cubic La₃TlN (Pm3̄m) by DFT-PBE -> density 7.76 g/cm³, energy above competing phases -127 meV/atom, cohesive energy 4.82 eV/atom, states at Fermi level 0.52 per eV per atom
gadolinium disilicide (Fd-3m) by DFT (r2SCAN) -> density 6.67 g/cm³, energy above competing phases 306 meV/atom, cohesive energy 4.76 eV/atom, states at Fermi level 0.50 per eV per atom [experiment: GdSi2 (phase not stated): density 6.429 g/cm³ (X-ray)]